DFT results

1. MnS₄Sc₂ in C2/m, no. 12, calculated at 600 K: r²SCAN median phonon mean free path for heat conduction 7.4 nm, median speed of heat-carrying phonons 3.1 km s⁻¹, median phonon lifetime (heat-carrying modes) 2.2 ps